With LAK, we obtain for BeCd₃SeTe₃ (Amm2, No. 38) (remark: doubtful: it includes the strain energy of another functional's geometry) a ΔH_f of -0.56 eV atom⁻¹. With optPBE-vdW, we obtain for CO (F-43m) a ΔH_f of 2.05 eV atom⁻¹.